Simulation summary

| formula | symmetry | system | functional | result |
|---|---|---|---|---|
| K3Ag6Nb2PS12 | I222 | - | MACE-MPA-0 (machine-learned potential) | formation energy per atom -0.63 eV atom⁻¹ |
| monoclinic Al1 O4 Ta1 (001) | C2/m | 12.4 Å film | PBE0@PBE | calculated minimum direct band gap 6.647 eV |
| tetragonal ordered Hf0.5Ti0.5O2 (100) | P-421m | 7.1 Å film | PBEsol | electron affinity (EA) 5.03 eV |
| tetragonal Ag4 Co2 Cu8 Ni1 Rh1 | P4mm | - | PBEsol | net magnetic moment μ 0.19 μB/atom |
| trigonal C1 Ge2 Si1 (11-20) | P3m1 | 7.0 Å film | PBEsol | mean nearest-neighbor separation 2.080 angstrom; height difference between the highest and lowest nuclei in the film 7.025 angstrom; closest atom–atom distance 1.770 angstrom |
| monoclinic Al2 In1 N6 Sc3 | Cm | - | SevenNet-0 (machine-learned potential) | isotropic shear modulus μ (Hill approximation) 110.5 GPa; Young's modulus E in the Hill approximation 283.3 GPa; highest Gamma-point phonon wavenumber of the calculated cell 709.5 cm^-1; formation energy referenced to the Cm phases of ScInN2 and ScAlN2 4.995 meV/atom; polycrystalline Poisson's ratio ν (Hill average) 0.282; longitudinal wave velocity of the polycrystalline aggregate 8.542 km/s |
| monoclinic Ga3 In2 N6 Sc1 | Pm | - | PBEsol | formation energy per atom -0.34 eV atom⁻¹ |
| InAlN2 | I-42d | Pb substituting for In, under +1.2% of biaxial strain in the (001) plane (on the ordered crystal's own axes), 1 in 8 | PBEsol | lattice parameter a 4.756 angstrom; lattice parameter c 9.166 angstrom; mean distance between the dopant and its 4 nearest neighbours 2.280 angstrom; change in average atomic volume 1.127 % |